First-principles data

TM run on tetragonal Ca₂MgRh₂ (space group P4/mbm), (100) face, 6.9 Å thick film (remark: doubtful: it includes the strain energy of another functional's geometry) finished: surface energy = 1.32 J/m2